- OH-functionalized amorphous SiO2 (4.1 groups/nm²), reaction O-H* + Si2Cl6 → O-SiCl3* + SiHCl3 (first ligand exchange; SiCl3 = trichlorosilyl), simulation box cross-sectional area: 1.45 nm2: transition-state theory on rev-vdW-DF2//r²SCAN+rVV10 (remark: r2SCAN+rVV10 missed its lab check on barriers; a lower path may exist; one patch of a glass that a learned potential made) base-10 log of the elementary-step rate constant, in s⁻¹, from the adsorbed initial state at 300 °C -1.3, base-10 log of the elementary-step rate constant, in s⁻¹, from the adsorbed initial state at 400 °C 0.6